Simulation summary

DFT (r2SCAN) predicts that Pd_Sn (10-fold site) in Ni2AuSn4 (R-3m, No. 166) (1 out of 16) has an a of 4.196 Å, a unit-cell parameter c of 26.74 Å, an average bond length at the dopant site (10 nearest neighbors) of 2.840 Å and a change in cell volume per atom of -1.403 %. HSE12s gives a (110) thin film of Zr3Ti2Zn (thickness of about 9 Å, with substitution of the outermost Ti by Hf) a calculated bandgap energy of 0.0 eV.